First-principles data

HSE gives germanium monosulfide (GeS) (No. 31) a calculated band gap of 1.21 eV. Measurements on GeS (Pnma) find a band gap of 1.65 eV.

r²SCAN gives Mn2Ti3SnO12 (No. 113) a bulk modulus of 233 GPa.